We ran r2SCAN molecular dynamics on one impact of a neutral 5 eV F atom on clean Mo(110) (incident along the normal, on a line that passes 0.87 Å from Mo at the top and 0.84 Å from Mo 2.1 Å below the top, slab at 0 K) (remark: not checked against measurements; one trajectory, not a mean) and found that its relaxed depth of the F that stays (below the host's highest atom, negative above it) is -1.7 Å and its number of the slab's bonds left broken (between the atoms that remain, after relaxing) is 0.00.